DFT results

Task: estimate the r²SCAN result for LaPtIn₃ (I4mm, No. 107) (under biaxial strain of +2% in the (001) plane) (remark: without LO-TO splitting).
Answer: maximum zone-center phonon frequency (no LO-TO splitting) 191 cm^-1

Q: What does r²SCAN give for HfAl₂ (Cmmm, No. 65) (remark: without LO-TO splitting)?
A: The maximum zone-center phonon frequency (no LO-TO splitting) is 333 cm^-1.

Q: What does HSE06 give for TaNi5 (P-62m) (remark: without LO-TO splitting)?
A: The maximum zone-center phonon frequency (no LO-TO splitting) is 292 cm^-1.

Q: What does GGA-PBEsol give for BaZnTe₂O₇ (Ama2, No. 40) (remark: without LO-TO splitting)?
A: The maximum zone-center phonon frequency (no LO-TO splitting) is 759 cm^-1.

Task: estimate the GGA-PBEsol result for Lu₂PdAg (P4/mmm, No. 123) (at the lattice parameters of Sc₂PdAg) (remark: without LO-TO splitting).
Answer: maximum zone-center phonon frequency (no LO-TO splitting) 151 cm^-1

Q: What does MACE-MPA-0 (machine-learned potential) give for ordered Ni₂Si₀.₅Ge₀.₅ (Imma, No. 74) (remark: without LO-TO splitting)?
A: The maximum zone-center phonon frequency (no LO-TO splitting) is 399 cm^-1.

Q: What does rVV10 give for Ge₂TiF₈ (C2/m, No. 12) (remark: without LO-TO splitting)?
A: The maximum zone-center phonon frequency (no LO-TO splitting) is 576 cm^-1.

Q: What does r²SCAN give for InRhF₆ (R3̄, No. 148) (remark: without LO-TO splitting)?
A: The maximum zone-center phonon frequency (no LO-TO splitting) is 603 cm^-1.

Q: What does PET-OMat-S (machine-learned potential) give for TiTa₂Ru (F4̄3m, No. 216) (9 GPa) (remark: without LO-TO splitting)?
A: The maximum zone-center phonon frequency (no LO-TO splitting) is 259 cm^-1.

Q: What does r²SCAN+D3(BJ) give for antimony(III) sulfide (Sb₂S₃) (P2₁/c, No. 14) (remark: without LO-TO splitting)?
A: The maximum zone-center phonon frequency (no LO-TO splitting) is 352 cm^-1.

Q: What does r²SCAN give for Sr₄TiSnO₈ (C2/m, No. 12) (remark: without LO-TO splitting)?
A: The maximum zone-center phonon frequency (no LO-TO splitting) is 813 cm^-1.

Task: estimate the SevenNet-0+D3(BJ) (machine-learned potential) result for LuScGe2O7 (C2) (remark: without LO-TO splitting).
Answer: maximum zone-center phonon frequency (no LO-TO splitting) 901 cm^-1

Q: What does r²SCAN give for PbGe3 (Cmcm) (remark: without LO-TO splitting)?
A: The maximum zone-center phonon frequency (no LO-TO splitting) is 260 cm^-1.

Q: What does r²SCAN give for Ag₁₀InSn (C2/m, No. 12) (under biaxial strain of +3% in the (001) plane) (remark: without LO-TO splitting)?
A: The maximum zone-center phonon frequency (no LO-TO splitting) is 156 cm^-1.

Q: What does HSE12 give for CaZnSn (F4̄3m, No. 216) (remark: without LO-TO splitting)?
A: The maximum zone-center phonon frequency (no LO-TO splitting) is 205 cm^-1.

Q: What does GGA-PBEsol give for ordered Mg₀.₅Zn₀.₅O (Pmmn, No. 59) (remark: without LO-TO splitting)?
A: The maximum zone-center phonon frequency (no LO-TO splitting) is 527 cm^-1.

Q: What does SOGGA give for In2GaAsPSb (Cm) (+3.38% shear strain between [100] and [010]) (remark: without LO-TO splitting)?
A: The maximum zone-center phonon frequency (no LO-TO splitting) is 341 cm^-1.

Task: estimate the MACE-MPA-0 (machine-learned potential) result for ordered Rb₀.₅K₀.₅AgTe (P3̄m1, No. 164) (remark: without LO-TO splitting).
Answer: maximum zone-center phonon frequency (no LO-TO splitting) 136 cm^-1

Q: What does r²SCAN give for ordered Pt₃Si₀.₅Ge₁.₅ (C2/m, No. 12) (uniaxial [100] strain of +1.6%) (remark: without LO-TO splitting)?
A: The maximum zone-center phonon frequency (no LO-TO splitting) is 282 cm^-1.

Q: What does GGA-PBEsol give for Th2N2Se (P-3m1) (+2% uniaxial strain along [1-100], other dimensions held) (remark: without LO-TO splitting)?
A: The maximum zone-center phonon frequency (no LO-TO splitting) is 486 cm^-1.

Task: estimate the rVV10 result for vanadium ditelluride (VTe₂) (P6̄m2, No. 187) (under biaxial strain of -1% in the (0001) plane) (remark: without LO-TO splitting).
Answer: maximum zone-center phonon frequency (no LO-TO splitting) 277 cm^-1

Task: estimate the GGA-PBEsol result for Cu₂AlBSe₄ (I4̄, No. 82) (remark: without LO-TO splitting).
Answer: maximum zone-center phonon frequency (no LO-TO splitting) 548 cm^-1

Task: estimate the GGA-PBEsol result for B2PSb (R3m) (remark: without LO-TO splitting).
Answer: maximum zone-center phonon frequency (no LO-TO splitting) 764 cm^-1

Task: estimate the GGA-PBEsol result for Rb₄RuO₄ (C2/m, No. 12) (remark: without LO-TO splitting).
Answer: maximum zone-center phonon frequency (no LO-TO splitting) 687 cm^-1

Task: estimate the GGA-PBEsol result for Ba₂TiSnO₆ (Fm3̄m, No. 225) (remark: without LO-TO splitting).
Answer: maximum zone-center phonon frequency (no LO-TO splitting) 751 cm^-1

Task: estimate the GGA-PBEsol result for PtNiCuAl₃ (P4mm, No. 99) (remark: without LO-TO splitting).
Answer: maximum zone-center phonon frequency (no LO-TO splitting) 368 cm^-1

Q: What does PET-OMAD-S (machine-learned potential) give for PbCdSn₂Se₄ (P2/m, No. 10) (remark: without LO-TO splitting)?
A: The maximum zone-center phonon frequency (no LO-TO splitting) is 146 cm^-1.

Task: estimate the r²SCAN result for ScInW₂O₈ (P3̄m1, No. 164) (4 GPa) (remark: without LO-TO splitting).
Answer: maximum zone-center phonon frequency (no LO-TO splitting) 1039 cm^-1

Task: estimate the GGA-PBEsol result for Co₅Pd (P3̄m1, No. 164) (15 GPa) (remark: without LO-TO splitting).
Answer: maximum zone-center phonon frequency (no LO-TO splitting) 319 cm^-1

Task: estimate the PET-MAD-S 1.6 (machine-learned potential) result for Nb3Mo5 (P4mm) (remark: without LO-TO splitting).
Answer: maximum zone-center phonon frequency (no LO-TO splitting) 237 cm^-1

Task: estimate the r²SCAN result for ordered Zn₀.₂₅Hg₀.₇₅Te (P4̄3m, No. 215) (remark: without LO-TO splitting).
Answer: maximum zone-center phonon frequency (no LO-TO splitting) 160 cm^-1

Task: estimate the r²SCAN result for ordered Ba₀.₅Ca₀.₅F (R3̄m, No. 166) (under uniaxial strain of +1.6% in the [112̄0] direction, other dimensions fixed) (remark: without LO-TO splitting).
Answer: maximum zone-center phonon frequency (no LO-TO splitting) 308 cm^-1